Calculated properties

| crystal | case | method | remark | stable charge state (EF at VBM of monoclinic ZrO2) [e] | stable charge with the Fermi level at the CBM of monoclinic ZrO2 [e] |
|---|---|---|---|---|---|
| an O vacancy near the interface of monoclinic ZrO2(001) on amorphous SiO2 | 5.9 Å into the monoclinic ZrO2 from interface 2, at a site bonded to 3 Zr | HISS | one site in one model; shallow levels aren't counted | 2 | -2 |